Simulation summary

Task: estimate the r2SCAN result for K₂NaOsO₆ (Fmm2).
Answer: calculated least direct gap 1.42 eV

As measured, Pr2SnS5 (Pbam) has a density of 5.382 g/cm³ (orthorhombic, from X-ray cell).
Task: estimate the PBE result for Pr₂SnS₅ (Pbam).
Answer: density 5.15 g/cm³, energy above competing phases -7 meV/atom and states at Fermi level 0.02 per eV per atom

Q: What does derived from diffusion Monte Carlo on cohesion (with LDA's fixed nodes, against r2SCAN+rVV10) give for antiperovskite Mg₃AsN (Pm3̄m)?
A: The lowering of the cohesive energy by diffusion Monte Carlo is 0.28 eV per atom.

Experiment gives Mn3N2 (I4/mmm) a formation enthalpy of -191.63 kJ/mol (298 K).
Task: estimate the r2SCAN result for Mn3N2 (R-3c).
Answer: formation energy -0.47 eV per atom

Task: estimate the r2SCAN+rVV10 result for KLi₂Ag₃S₃ (P6₃/mcm).
Answer: density 4.16 g/cm³, energy above competing phases 81 meV/atom and cohesive energy 3.30 eV/atom

Task: estimate the r2SCAN+rVV10 result for PO₂ (Cmc2₁).
Answer: formation energy -1.97 eV per atom

Task: estimate the HSEsol result for Rb₂SnAs₂ (Ibam).
Answer: magnetic moment 0.00 μB per atom

Task: estimate the r2SCAN+rVV10 result for KBeF3 (P21).
Answer: magnetic moment 0.00 μB per atom

Q: What does HSE06 give for TmWO₄Cl (P1̄)?
A: The formation energy is -2.68 eV per atom.

Measurements on BaTiO3 (P4mm) find a formation enthalpy of -1659.8 kJ/mol (298 K).
Q: What does PBE give for BaTiO₃ (Amm2)?
A: The formation energy is -3.10 eV per atom.

Task: estimate the r2SCAN+rVV10 result for TlCu(SO₄)(OH) (P2₁/m).
Answer: formation energy -1.25 eV per atom

Task: estimate the PBE result for ZrCuIn (F4̄3m).
Answer: density 7.37 g/cm³, energy above competing phases 26 meV/atom, cohesive energy 4.25 eV/atom and states at Fermi level 0.058 per eV per atom

Task: estimate the PBE result for Bi₂Br₃F₃ (C2/m).
Answer: formation energy -1.54 eV per atom

Task: estimate the r2SCAN+rVV10 result for Ca₂ThS₃ (P3̄m1).
Answer: calculated band gap 0.00 eV

Task: estimate the r2SCAN result for Pa2Mo2O11 (P-1).
Answer: formation energy -2.93 eV per atom

Task: estimate the r2SCAN result for EuAlO(BO₃) (P6̄).
Answer: magnetic moment 1.00 μB per atom